First-principles data

Task: estimate the DFT (PBE) result for a sheet of Ta3Te5S (remark: doubtful: it includes the strain energy of another functional's geometry).
Answer: mixing enthalpy ΔH_mix with respect to TaS2 and TaTe2 in the same 2D structure 8.881 meV/atom